First-principles data

PBEsol predicts that intermetallic Hf2TiPt3Zn3 (Cmcm) has a calculated Eg of 0.00 eV. r2SCAN+U predicts that magnesium nickel oxide (MgNi2O4) (P2/m) has a net magnetization of 0.00 Bohr magnetons per atom. r2SCAN gives cadmium manganese vanadium oxide (CdMnVO5) (Pbam) a largest site-resolved magnetic moment of 3.07 μB, a Js of 0.00 T and a magnetic energy difference ΔE = E_other − EFM (lowest-energy other order) of -86 meV per magnetic atom. linear response in r2SCAN gives Ti2Ge (I4/mmm) an electron-phonon coupling constant λ (r2SCAN) of 0.75. r2SCAN+U predicts that NiMnO2F2 (P2/c) has a calculated density of 5.03 g/cm^3 and a signed distance to the hull of all other phases (positive above) of 42 meV/atom. GW (G0W0@r2SCAN) gives BeAl2SiN4 (I-4) a calculated Eg of 5.54 eV. r2SCAN gives La3Ga2AlCr2O12 (P1) a cutoff MFP giving half of the total lattice thermal conductivity at 300 K by the BTE with the r2SCAN meta-GGA of 49.6 nm and a four-phonon contribution to the total scattering rate of heat-carrying phonons at 300 K (BTE, r2SCAN) of 7.9 %. r2SCAN predicts that the (10-10) surface plane of intermetallic Li3Zn2Sn4 (P6_3/mmc) has an E_surf of 0.78 J m-2. Boltzmann equation in the hybrid HSE06 gives CsTiWO4(AsO4) (P3) (temperature: 300) a directionally averaged HSE06 κL at 300 K of 0.83 W m-1 K-1, a smallest eigenvalue of κ_lat (HSE06, phonon BTE, T = 300 K) of 0.41 W m-1 K-1, a lattice thermal conductivity anisotropy ratio κ_max/κ_min at 300 K (BTE, HSE06) of 2.50, an average fractional linewidth Γ/ω at T = 300 K from the HSE06 phonon BTE of 7.51 % and a relative coherence contribution to the lattice thermal conductivity at 300 K (BTE, HSE06) of 38.32 %. r2SCAN predicts that calcium hafnium oxide (CaHfO3) (R3c) has a bulk modulus B of 165 GPa. r2SCAN with the gap of HSE06, with independent particles predicts that ZnTiN2 (I-42d) has an extinction coefficient k of the film at 248 nm of 1.58 and a 248 nm refractive index (RI) of the film of 3.55. PBEsol predicts that the (11-22) surface of V2Be3Zn (P63/mmc) has a work function of 4.44 eV.